{"formula": "CuAgZr", "sg": "P-6m2", "xc": "r²SCAN", "e-ph resistivity at 300 K (I ∥ ab) [μΩ·cm]": 38.18, "phonon-limited electrical resistivity ρc at 300 K [μΩ·cm]": 25.16, "total EPC strength λ": 0.676, "electronic MFP λe (T = 300 K) [nm]": 3.758}
{"formula": "Cs5HBr2F2", "sg": "C2/m", "xc": "r²SCAN-L", "remark": "doubtful: the cell and its end members may not have kept one structure", "energy of mixing ΔE_mix (reference states: Cs5HF4 and Cs5HBr4, both in space group C2/m) [meV per atom]": 39.22}
{"formula": "EuSb2O4I", "sg": "P4/mmm", "xc": "PBEsol", "lowest zone-centre optic mode frequency (negative when imaginary) [1/cm]": 60.99}
{"formula": "Pb2SbBr", "sg": "R-3m", "xc": "PBEsol", "V/N [Å^3/atom]": 32.3}
{"formula": "CoLuPO", "sg": "P4/nmm", "case": "+1.5% biaxial strain parallel to (001), zero out-of-plane strain", "xc": "PBEsol", "remark": "without LO-TO splitting", "maximum zone-center phonon frequency (no LO-TO splitting) [1/cm]": 545}
{"formula": "BiN2F5", "sg": "Immm", "xc": "PBEsol+D3", "remark": "doubtful: it relaxed to a cell whose proportions differ from the given one's by over 8%", "E_form [eV atom⁻¹]": -1.38}
{"formula": "NiSrGeN", "sg": "P4/nmm", "xc": "PBEsol", "B0 [GPa]": 105}
{"formula": "NbCo2", "sg": "Immm", "xc": "SOGGA", "N(E) within ~0.2 eV of EF [states/eV per atom]": 1.345, "mean Fermi velocity ⟨vF⟩ [10⁵ m/s]": 2.424, "spin polarization P close to the Fermi level [%]": -40.73, "max. atomic spin moment ms [Bohr magnetons]": 0.844}